Calculated properties

formula  case  functional  remark  C_Q(¹¹⁵In) [MHz]  asymmetry ηQ of the quadrupole coupling tensor
amorphous In-Zn oxide (In:Zn = 5:1)  In atom (neighbours O at 2.11, 2.15, 2.15 and 2.27 Å; H at 1.83 Å; nearest metal Zn at 3.12 Å; 1.83 Å from the defect) at an O vacancy holding one H (charge +1; as H on metal; the missing O was bonded to 3 In; nearest metals In at 2.0 Å, In at 2.3 Å, In at 2.3 Å, Zn at 3.0 Å and In at 3.4 Å)  HSE06 on r2SCAN geometries  such values missed their lab check, which had only other elements; a learned potential made the glass  -182  0.71
amorphous In-Zn oxide (In:Zn = 2:1)  In atom (with a share of the trapped electrons; neighbours O at 2.10, 2.15, 2.21 and 2.58 Å; H at 2.30 Å; nearest metal In at 2.87 Å; 1.75 Å from the defect) at an O vacancy holding one H (charge -1; as H on metal; the missing O was bonded to 3 In; nearest metals In at 1.8 Å, In at 2.1 Å, In at 2.7 Å, In at 3.5 Å and In at 3.6 Å)  LAK on r2SCAN geometries  such values missed their lab check, which had only other elements; a learned potential made the glass; it may ionize in a larger cell; metals trap two of the electrons, and in HSE06 such forms are almost never as stable as charge +1  -228  0.54